Compound	Symmetry	Case	Theory	Remark	Result
Ga-doped polar orthorhombic Hf0.5Zr0.5O2 (Pca2₁) with Ga on 18.8% of cation sites and charge-compensating vacancies on 4.69% of O sites	-	zero stress, single Hf13Zr13Ga6O61 SQS, single domain, axis 1 ∥ long axis, axis 3 ∥ P (fluorite reference)	HSE06 hybrid DFT	not checked against measurements	elastic constant C44 74 GPa; elastic constant C55 45 GPa; elastic constant C66 85 GPa
sulfur–hafnium neutral-atom pair in isolation	-	lowest electronic state found, relative to the separated-atom limit	scalar-relativistic CCSD(T)	not checked against measurements; lacks spin-orbit coupling, which matters here	interaction energy (1.8 Å apart) -3.058 eV; interaction energy (2 Å apart) -5.697 eV
tetragonal (P42/nmc) HfO2 with Er on 6.25% of the cation sites and compensating vacancies on 1.56% of the O sites	-	clamped to the polar phase's (111) plane at -2% biaxial strain, in its own lowest orientation, one quasi-random Hf30Er2O63 cell	r2SCAN meta-GGA	not checked against measurements; the tetragonal cell is distorted, and is tetragonal only on average	mean optical permittivity 4.61
amorphous Si3N4 with 4.3 NH2 and 4.3 NH per nm²	-	reaction [C2H3O2]* + MoO2Br2 → Br* + [C2H3O2]MoO2Br at a full inhibitor layer of acetic acid (bound by AcOH + NH2* → C2H3O2* + NH3; 4.3 per nm²), less one molecule per cell,, 1.16 nm² cell, gas at 10 Pa	transition-state theory on HSE06-D3(BJ)//r²SCAN+rVV10	not checked against measurements; from a constrained structure, not a true saddle; its edge-sharing tetrahedra may be unusually reactive; one patch of a glass that a learned potential made; the slab has a lower form; with estimated vibrations	log10 of the net rate per site in s⁻¹, ignoring competing reactions (250 °C) -7.9; log10 of the net rate per site in s⁻¹, ignoring competing reactions (400 °C) -5.8; log10 of the net rate per site in s⁻¹, ignoring competing reactions (550 °C) -4.8
bare AlN(10-10)	-	Cl atom (bonded to Al, and to Al of the surface) of intact adsorbed AlMe2Cl, coverage 1.08 per nm²	HSE06 ΔSCF on r²SCAN+rVV10 geometries	not checked against measurements; at best metastable, as a reacted form is lower	core-level Cl 2p3/2 binding-energy shift (relative to Cl bonded to Al in gaseous AlMe2Cl) -0.56 eV
amorphous In2O3	-	O atom (bonded to 3 In; 3.75 Å from the defect) at an O vacancy (charge 0; the missing O was bonded to 4 In; nearest metals In at 1.8 Å, In at 2.2 Å, In at 2.9 Å, In at 3.0 Å and In at 3.1 Å)	HSE06 on r²SCAN geometries	such values missed their lab check; a learned potential made the glass; it may ionize in a larger cell; includes a lasting rearrangement of the glass	quadrupole coupling C_Q of ¹⁷O 4.99 MHz
amorphous In-Ga-Zn-O (In:Ga:Zn = 2:1:2)	-	H atom (of a hydroxyl; nearest O at 1.011 and 1.46 Å; its O has Zn at 1.90 Å (which has 4 O), In at 2.10 Å (6 O)) at interstitial H (charge -1; as a hydroxyl; nearest metals Zn at 2.3 Å, Zn at 2.4 Å, In at 2.5 Å, In at 2.7 Å and In at 3.3 Å)	LAK on r²SCAN geometries	such values missed their lab check, which had only other elements; a learned potential made the glass; metals trap two of the electrons, and in HSE06 such forms are almost never as stable as charge +1; includes a lasting rearrangement of the glass	quadrupole coupling C_Q of ²H 0.157 MHz; field-gradient asymmetry η 0.07
otherwise Br-terminated Si(001)-(2×1)	-	reaction Si2H6(g) → SiH3* + SiH3* (dissociative adsorption) at the two atoms of one dimer (bare Si and bare Si), A = 2.36 nm² per surface cell	HSE06-D3(BJ)//r²SCAN+rVV10 with a CCSD(T) cluster correction	r2SCAN+rVV10 missed its lab check on barriers	activation barrier (from the adsorbed state) 0.88 eV; transition-state energy (relative to the separated reactants) 0.23 eV; reverse barrier 2.89 eV; overall barrier (largest rise from any state to a later one) 0.88 eV
SiGe:Ga (F-43m, N_Ga = 7.3×10²⁰ cm⁻³, 3.12% of Si sites)	-	ordered alloy, periodically repeated neutral dopants, lattice constants fixed at the undoped r2SCAN values, no SOC	LAK on r²SCAN geometries	not checked against measurements	number of free holes per dopant 1
the aqueous reaction H2O2 + Ga(OH)2(PH2)(H2O) → H2O + Ga(OH)2(OPH2)(H2O)	-	undissociated molecules at 1 mol/L in pure water, no explicit solvent	DLPNO-CCSD(T)/CBS//B3LYP-D4 plus ωB97M-V/SMD solvation	checked against only a few measurements	Gibbs energy of reaction at 25 °C -344.1 kJ/mol
amorphous Ga-Zn mixed oxide with a molar Ga-to-Zn ratio of 1:1	-	O atom (neighbours Ga at 1.84 Å (which has 4 O), Zn at 2.05 Å (4 O), Ga at 2.06 Å (5 O), Ga at 2.29 Å (5 O); 2.44 Å from the defect) at interstitial H (charge 0; as H on metal; nearest metals Zn at 1.8 Å, Ga at 2.6 Å, Ga at 2.7 Å, Ga at 2.8 Å and Ga at 2.9 Å)	LAK on r²SCAN geometries	a learned potential made the glass; this form is never the stable one in HSE06	net s spin on the atom (in its PAW sphere) 0.005 electrons; net p spin on the atom (in its PAW sphere) 0.109 electrons
YCu4In	F-43m	r2SCAN structure	r²SCAN+SOC	its Fermi surface is small, so slight doping could change this greatly	ballistic conductance per area (across the (001) plane) 0.0278 ×10¹⁵ S/m²; ballistic conductance per area (across the (110) plane) 0.0291 ×10¹⁵ S/m²; ballistic conductance per area (across the (111) plane) 0.0293 ×10¹⁵ S/m²
W(110) (clean surface)	-	reaction SiPh(OMe)3 → SiPh(OMe)2* + OMe* (SiPh(OMe)3 = trimethoxy(phenyl)silane), A = 1.13 nm² per cell	rev-vdW-DF2//r²SCAN+rVV10	r2SCAN+rVV10 missed its lab check on barriers; crowded by its periodic images	activation barrier (from the adsorbed state) 0.59 eV; transition-state energy (relative to the separated reactants) -3.45 eV
Si3N4 on (1-100)-oriented GaN	-	Ga atom (bonded to 4 N at 1.94 to 1.96 Å; 6.3 Å into the GaN from the interface) in a stack	r²SCAN ΔSCF on HSE06 geometries	atoms' shifts narrowly missed their lab check; one small model of the interface	core-level Ga 2p binding-energy shift (relative to the mean line inside the GaN) -0.01 eV
tricarbonyl(2,3-dimethylbutadiene)ruthenium adsorbed on TiN(111), with a full layer of O in the places of the next N, and H on one O in three	-	non-dissociative adsorption, θ = 1.08 nm⁻²	r²SCAN+rVV10	not checked against measurements; an idealized termination	adsorption energy (negative if bound) -0.85 eV
gas-phase dissociative electron attachment e⁻ + CHCl=CHCl → CHClCCl + H⁻	-	parent molecule: (Z)-1,2-dichloroethylene	CCSD(T)//ωB97X-D3(BJ)	not checked against measurements	thermochemical threshold energy at 0 K 3.94 eV
second transition state in the aqueous cleavage of the Si-H bond of Si(GeH3)(SiH3)(OH)-H (a cluster model of SiGe) by HF	-	3 further explicit waters, etchant at 1 mol/L, associative path; at this point: Si-H breaks and H transfer	ωB97M-V/SMD//B3LYP-D4	-	Si-H Wiberg bond order (bond to the leaving group) 0.36; intrinsic atomic orbital charge on the central Si 1.03 e; intrinsic atomic orbital charge on the leaving H -0.29 e
amorphous In-Ga-Zn-O (In:Ga:Zn = 3:1:1)	-	In atom (bonded to 5 O; 2.67 Å from the defect) at an O vacancy holding one H (charge +1; as H on metal; the missing O was bonded to 3 In and 1 Ga; nearest metals Ga at 1.7 Å, In at 2.3 Å, In at 2.6 Å, In at 2.7 Å and In at 3.3 Å)	r2SCAN meta-GGA	such values missed their lab check, which had only other elements; a learned potential made the glass	quadrupole coupling C_Q of ¹¹⁵In -406 MHz; field-gradient asymmetry η 0.63
unsupported 6-cation-layer HfO2 (101) slab cleaved from the tetragonal P42/nmc phase	-	indexed on a 3.6 × 3.6 × 5.2 Å cell, bare, doped with 1 Y for Hf and 1 interstitial H per 45 Å² cell, dopants in the outermost cation layer	r²SCAN+rVV10	not checked against measurements; the doped film is only metastable	mean effective coordination number of Y 6.8; mean bond length of Y 2.314 Å; mean Bader charge of Y 2.27 e; shortest distance from Y to H 3.11 Å; mean change in the bond vectors far from the dopants 0.01 Å
gaseous IrF(NH2)	-	name: amidofluoroiridium	ωB97M-V without VV10//ωB97X-D3(BJ)	a ground state's spin is unsure	dipole moment 4.02 D
gas-phase ion-pair formation e⁻ + CF2=CFCH=CH2 → CH2CHCCF2⁺ + F⁻ + e⁻	-	parent molecule: 1,1,2-trifluoro-1,3-butadiene	r²SCAN-D4//ωB97X-D3(BJ)	not checked against measurements	thermochemical threshold energy at 0 K 10.10 eV
clean (110) surface of Mo	-	reaction SiMe3* → SiMe2* + Me* (further dissociation; following SiMe3(NMe2) → SiMe3* + NMe2*; the grafted Si is bonded to three Mo of the surface), A = 1.12 nm² per surface cell	r²SCAN+rVV10	-	Si-C distance at the transition state (a bond that the reaction breaks) 2.30 Å; lower bound on the transition state's imaginary frequency 239 cm-1
oxygen vacancy (V_O) in amorphous indium gallium oxide with In:Ga = 1:5	-	-	HSE06 + transition-state theory with r²SCAN prefactors	a learned potential made the glass; not checked against measurements	standard deviation over samples of the activation energy of the defect's diffusivity (charge +2, 100 to 400 °C) 0.26 eV
PH3 over Ir(111) partly covered by a (2×2) O adlayer of one-quarter monolayer in fcc threefold hollows	-	coverage 0.98 per nm², reacted: split into PH (on Ir and O), OH (with O from the surface, unbound) and H (on Ir), 2 P-H bonds opened	vdW-DF2	not checked against measurements; other products may be lower	reactive adsorption energy from the gas (negative if exothermic) -1.95 eV